Calculated properties

- Ti3AlC (Pm-3m): r2SCAN volume 15 Å³ per atom
- LiTe (P-1): GLLB-SC calculated band gap 0.9 eV